Calculated properties

| Crystal | Space group | System | Functional | Remark | Result |
|---|---|---|---|---|---|
| ordered La3Sn0.5Ge0.5 | P4/mmm | - | PBEsol | - | density of states within about 0.4 eV of the Fermi energy 1.139 states/eV per atom |
| Ti3Rh | Cmcm | Ta substituting for Ti (site 1 of 2), 1 in 24 | PBEsol | - | density of states within about 0.4 eV of the Fermi energy 1.027 states/eV per atom |
| TiMoAl4 | I-4m2 | neutral Al-site vacancy (next to 8 Al and 4 Ti), 48-atom cell | r2SCAN+SOC | - | density of states within about 0.4 eV of the Fermi energy 0.576 states/eV per atom |
| TiNbMo2Al12 | I4/mmm | neutral Mo-site vacancy, 32-atom cell | LDA | - | density of states within about 0.4 eV of the Fermi energy 0.309 states/eV per atom |
| A15 Ta3Sn | - | Co-on-Sn substitution, 25% Co | WC | - | density of states within about 0.4 eV of the Fermi energy 1.169 states/eV per atom |
| Ca5Ir3O12 | P-62m | Ga-on-Ca substitution (6-fold site), 1 in 10 | TM | - | density of states within about 0.4 eV of the Fermi energy 0.535 states/eV per atom |
| Ti2V2GeSi | P4mm | W-on-vanadium substitution, 1 in 8 | rev-vdW-DF2 | - | density of states within about 0.4 eV of the Fermi energy 0.584 states/eV per atom |
| Sr2Cu2ScAlN2 | Imma | - | BLYP | - | density of states within about 0.4 eV of the Fermi energy 0.256 states/eV per atom |
| RuCo3Si8 | Fmmm | Ni-on-Co substitution (site 2 of 2), 1 in 6 | HSE06 | - | density of states within about 0.4 eV of the Fermi energy 0.298 states/eV per atom |
| Ti5Se4 | I4/m | Ir-on-Ti substitution (12-fold site), 1 in 15 | OFR2 | - | density of states within about 0.4 eV of the Fermi energy 0.778 states/eV per atom |
| Ru4Pd4Sb3As | P-43m | - | optB86b-vdW | - | density of states within about 0.4 eV of the Fermi energy 0.600 states/eV per atom; energy relative to the composition-weighted average of RuPdSb and RuPdAs in their F-43m forms 4.519 meV atom⁻¹ |
| Ca2Rh3As | R-3m | neutral As vacancy, 24-atom cell | r2SCAN | - | density of states within about 0.4 eV of the Fermi energy 0.545 states/eV per atom |
| VMoB2 | Pmc2_1 | - | r2SCAN | - | density of states within about 0.4 eV of the Fermi energy 0.446 states/eV per atom; Voigt–Reuss–Hill shear modulus 212.3 GPa; VRH Young's modulus 517.4 GPa; energy relative to the composition-weighted average of VB and MoB in their Pnma forms -24.57 meV atom⁻¹; Poisson's ratio (Hill) 0.219; polycrystalline longitudinal sound velocity 9.031 km/s |
| Au6Cu5 | Immm | Cd-on-Au substitution (next to 5 Au and 6 Cu), 1 in 18 | LDA | - | density of states within about 0.4 eV of the Fermi energy 0.288 states/eV per atom |
| YPt2Cu | P4/mmm | neutral H interstitial, 32-atom cell | vdW-DF3-opt2 | - | density of states within about 0.4 eV of the Fermi energy 0.214 states/eV per atom |
| HfPtGe | P31m | Ir-on-Pt substitution, 1 in 9 | r2SCAN | doubtful: the cells may differ in a second way, such as a distortion that only some of them made, so their differences needn't come from the stated change | density of states within about 0.4 eV of the Fermi energy 0.336 states/eV per atom |
| Zr2PdAl | P4/mmm | Ta substituting for Zr, 1 in 16 | rev-vdW-DF2 | - | density of states within about 0.4 eV of the Fermi energy 0.738 states/eV per atom |
| Ir7Rh | Fm-3m | neutral Ir-site vacancy (next to 12 Ir), 32-atom cell | HSE06 | - | density of states within about 0.4 eV of the Fermi energy 0.733 states/eV per atom |
| Ba2Sn2Sb3 | P-1 | - | HSE06 | - | density of states within about 0.4 eV of the Fermi energy 0.277 states/eV per atom |
| MgLa2CoC | P4/mmm | Fe-on-Co substitution, 1 in 6 | r2SCAN+rVV10 | - | density of states within about 0.4 eV of the Fermi energy 0.618 states/eV per atom |
| LiNa2F4 | Fd-3m | - | r2SCAN | - | density of states within about 0.4 eV of the Fermi energy 1.768 states/eV per atom |
| Sc4SiS3 | I4/mmm | Te-on-S substitution (site 1 of 2), 1 in 12 | HSE06 | - | density of states within about 0.4 eV of the Fermi energy 0.304 states/eV per atom |
| IrRh2Co4 | Imm2 | - | PBEsol | - | density of states within about 0.4 eV of the Fermi energy 1.343 states/eV per atom; spin polarization near the Fermi level -18.19 %; largest atomic spin magnetic moment 1.725 μ_B; energy relative to the composition-weighted average of Ir3Co4 and Rh3Co4 in their Imm2 forms -2.906 meV atom⁻¹ |
| 1T-titanium(IV) telluride | - | Ge-on-Ti substitution, 25% Ge | LDA (VWN) | - | density of states within about 0.4 eV of the Fermi energy 0.562 states/eV per atom |